Calculated properties

tetragonal NaBaSF (P4/nmm, No. 129) (+3.6% uniaxial strain along [001], other dimensions held) was studied in PBEsol+D3(BJ), where its elastic strain energy equals 5.478 meV atom⁻¹ and its applied uniaxial stress (σ > 0 for tension) equals 2.267 GPa. Within PET-MAD-S 1.6 (machine-learned potential), tetragonal CaLa2GeN (P4/mmm, No. 123) is found to have a G_VRH of 43.34 GPa, a Hill-averaged Young's modulus of 108.8 GPa, an elastic stiffness constant C11 of 144.9 GPa, an elastic stiffness constant C12 of 39.82 GPa, an elastic stiffness constant C13 of 42.80 GPa and an elastic stiffness constant C33 of 129.0 GPa. orthorhombic BaSr2CaO4 (Cmmm, No. 65) was studied in hybrid DFT (HSE06), where its calculated VBM–CBM gap equals 4.18 eV. tetragonal YGaO2S (P4mm, No. 99) (on the lattice of YAlO2S) was studied in DSH, where its calculated Eg^dir equals 4.563 eV.